DFT results

Q: What does WC give for Ca2SnPbO6 (Fm-3m) (remark: doubtful: the gap is so narrow that the bands may be inverted)?
A: The direction-averaged hole mass mh (harmonic mean) is 1.051 m_0.

Q: What does r2SCAN meta-GGA give for tetragonal ordered Ba0.5Ca0.5HfO3 (P4/mmm) (remark: doubtful)?
A: The direction-averaged hole mass mh (harmonic mean) is 1.257 m_0.

Q: What does DFT-LDA give for cubic AlSrLi3Te4 (P-43m) ((001) plane strained biaxially by +2%)?
A: The direction-averaged hole mass mh (harmonic mean) is 0.699 m_0, the strain energy Es is 3.594 meV/atom and the mean biaxial stress (tension positive) is 0.946 GPa.

Q: What does DFT (PBE) give for rhombohedral SnSc2BaO6 (R32) (remark: doubtful)?
A: The direction-averaged hole mass mh (harmonic mean) is 1.867 m_0.

Q: What does DFT (PBEsol) give for rhombohedral ordered ZnS0.6Se0.4 (R3m) (strained +4.5% in shear between [11-20] and [1-100])?
A: The direction-averaged hole mass mh (harmonic mean) is 0.341 m_0, the strain energy Es is 4.034 meV/atom and the shear stress is 1.394 GPa.

Task: estimate the DFT (PBE) result for monoclinic Si2GeO6 (C2) (under biaxial strain of -3% in the (001) plane, other dimensions fixed) (remark: doubtful).
Answer: direction-averaged hole mass mh (harmonic mean) 4.133 m_0

Task: estimate the SCAN result for orthorhombic GaNaK2As2 (Ibam) ((001) plane strained biaxially by -2%) (remark: doubtful).
Answer: direction-averaged hole mass mh (harmonic mean) 0.478 m_0

Q: What does DFT (PBE) give for monoclinic Ge5HfN8 (Pm) (remark: doubtful)?
A: The direction-averaged hole mass mh (harmonic mean) is 1.505 m_0.

Task: estimate the DFT-LDA result for W2Se3Te (P-6m2) (P3m1 order with 15% unlike pairs) (remark: doubtful).
Answer: direction-averaged hole mass mh (harmonic mean) 0.566 m_0

Task: estimate the DFT (PBE) result for tetragonal ordered Mg0.25Cd0.5Zn0.25S (I-4).
Answer: direction-averaged hole mass mh (harmonic mean) 0.421 m_0, shear modulus (VRH average) 21.06 GPa, E_Hill 56.34 GPa, C11 74.36 GPa and C12 49.82 GPa

Q: What does DFT-LDA give for tetragonal ordered PbZr0.5Ti0.5O3 (I4/m) ((001) plane strained biaxially by -1.5%) (remark: doubtful)?
A: The direction-averaged hole mass mh (harmonic mean) is 0.422 m_0.

Task: estimate the DFT (PBE) result for rhombohedral ScBN2 (R3m).
Answer: direction-averaged hole mass mh (harmonic mean) 2.795 m_0

Q: What does DFT (PBE) give for rhombohedral GeBi2Te4 (R-3m) (external pressure of 1.5 GPa)?
A: The direction-averaged hole mass mh (harmonic mean) is 0.052 m_0.

Task: estimate the LAK result for AlB5N6 (Cm).
Answer: direction-averaged hole mass mh (harmonic mean) 0.989 m_0

Q: What does DFT-LDA give for tetragonal SrLi2GeS4 (I-42m) ((001) plane strained biaxially by +0.8%)?
A: The direction-averaged hole mass mh (harmonic mean) is 0.708 m_0, the strain energy Es is 0.683 meV/atom and the mean biaxial stress (tension positive) is 0.765 GPa.

Q: What does LAK give for tetragonal ordered Si0.5Ge2.5N4 (I-4) (remark: doubtful)?
A: The direction-averaged hole mass mh (harmonic mean) is 1.511 m_0.

Task: estimate the DFT (PBEsol) result for tetragonal ordered Ba0.5Sr0.5HfO3 (P4/mmm) (ε_[110] = -1.2%, uniaxial).
Answer: direction-averaged hole mass mh (harmonic mean) 1.169 m_0, strain energy Es -0.550 meV/atom and σ_uniaxial (tensile > 0) -1.998 GPa

Q: What does DFT (PBE) give for tetragonal Ti2HfPb3O9 (P4mm)?
A: The direction-averaged hole mass mh (harmonic mean) is 0.589 m_0.

Task: estimate the DFT (PBEsol) result for α-TeO2 (P41212) (+3% biaxial strain in the (100) plane).
Answer: direction-averaged hole mass mh (harmonic mean) 2.442 m_0, strain energy Es 5.149 meV/atom and mean biaxial stress (tension positive) 1.957 GPa

Q: What does DFT (PBE) give for tetragonal HfAl2CaO6 (P4/mmm)?
A: The direction-averaged hole mass mh (harmonic mean) is 0.826 m_0, the shear modulus (VRH average) is 131.3 GPa, the E_Hill is 322.1 GPa, the C11 is 364.9 GPa and the C12 is 122.2 GPa.

Q: What does r2SCAN meta-GGA give for cubic TiAlSnLaO6 (F-43m) (remark: doubtful)?
A: The direction-averaged hole mass mh (harmonic mean) is 0.864 m_0.

Task: estimate the DFT (PBE) result for argutite (germanium dioxide) ((001) plane strained biaxially by -1%).
Answer: direction-averaged hole mass mh (harmonic mean) 1.298 m_0, strain energy Es 2.197 meV/atom and mean biaxial stress (tension positive) -3.287 GPa

Task: estimate the DFT (PBEsol) result for Hf2Zr2TiO10 (R-3m).
Answer: direction-averaged hole mass mh (harmonic mean) 0.864 m_0

Task: estimate the DFT (PBE) result for cubic aluminum antimonide ((110) plane strained biaxially by +1.5%).
Answer: direction-averaged hole mass mh (harmonic mean) 0.150 m_0, strain energy Es 4.439 meV/atom and mean biaxial stress (tension positive) 1.516 GPa
As measured, unstrained AlSb (F-43m) has a hole mass of 0.4 m_e (mean value).

Q: What does DFT (PBEsol) give for monoclinic ordered Sc0.6Al0.4N (C2/m) ((100) plane strained biaxially by -1.5%) (remark: doubtful: the gap is so narrow that the bands may be inverted)?
A: The direction-averaged hole mass mh (harmonic mean) is 0.415 m_0.

Q: What does DFT (PBE) give for rhombohedral ordered Mg0.5Cd0.5Si0.5Ge0.5O3 (R3) ((0001) plane strained biaxially by +2.25%) (remark: doubtful)?
A: The direction-averaged hole mass mh (harmonic mean) is 2.389 m_0.

Q: What does DFT (PBEsol) give for rhombohedral ordered Hg0.2Zn0.8S (R3m) (strained +3.6% in shear between [0001] and [11-20])?
A: The direction-averaged hole mass mh (harmonic mean) is 0.439 m_0, the strain energy Es is 2.098 meV/atom and the shear stress is 0.918 GPa.

Task: estimate the DFT-LDA result for rhombohedral ordered YSc0.5In0.5N2 (R3m) ((0001) plane strained biaxially by -3.6%).
Answer: direction-averaged hole mass mh (harmonic mean) 0.421 m_0

Q: What does DFT (PBEsol) give for monoclinic ordered Ga1.5Al0.5O3 (Cm) ((001) plane strained biaxially by +0.8%) (remark: doubtful)?
A: The direction-averaged hole mass mh (harmonic mean) is 4.535 m_0.

Q: What does DFT-LDA give for rhombohedral NiPt3Hf4Ge4 (R3m) (using the Ti4Pt3NiGe4 cell parameters)?
A: The direction-averaged hole mass mh (harmonic mean) is 0.495 m_0.

Q: What does DFT (PBEsol) give for monoclinic AlGaNP (Cm) ((010) plane strained biaxially by -3%)?
A: The direction-averaged hole mass mh (harmonic mean) is 0.293 m_0, the strain energy Es is 18.54 meV/atom and the mean biaxial stress (tension positive) is -6.423 GPa.

Q: What does DFT-LDA give for Hg6Si2O7 (C2/m) (+1.6% uniaxial strain along [100], other dimensions held)?
A: The direction-averaged hole mass mh (harmonic mean) is 0.735 m_0.